r²SCAN gives AlGeSe (R-3m) an electronic part of the relative permittivity at the r²SCAN level of 7.72.
r²SCAN gives HgCd2O3 (R-3m, no. 166) an electronic part of the relative permittivity at the r²SCAN level of 5.72.
r²SCAN predicts that Ba4Bi2Se (I-42d, no. 122) has an electronic part of the relative permittivity at the r²SCAN level of 8.61.
r²SCAN gives CeTh7O16 (Fmmm) an electronic part of the relative permittivity at the r²SCAN level of 4.83.
r²SCAN gives SrPbIn2Ge8N14 (P1) an electronic part of the relative permittivity at the r²SCAN level of 5.91.
r²SCAN predicts that KAu3S2 (P-3m1, no. 164) has an electronic part of the relative permittivity at the r²SCAN level of 5.74.
r²SCAN predicts that Rb3NbTeS3 (F-43m, no. 216) has an electronic part of the relative permittivity at the r²SCAN level of 3.93.
r²SCAN gives Mo9S26 (Cm, no. 8) an electronic part of the relative permittivity at the r²SCAN level of 7.77.
r²SCAN predicts that Dy2Hf2O7 (Fd-3m) has an electronic part of the relative permittivity at the r²SCAN level of 4.23.
r²SCAN predicts that RbKSi2 (P23, no. 195) has an electronic part of the relative permittivity at the r²SCAN level of 5.33.
r²SCAN gives Bi2Be2SiO7 (P-421m, no. 113) an electronic part of the relative permittivity at the r²SCAN level of 4.58.
r²SCAN predicts that BaCaMgP2 (Cmc21, no. 36) has an electronic part of the relative permittivity at the r²SCAN level of 7.41.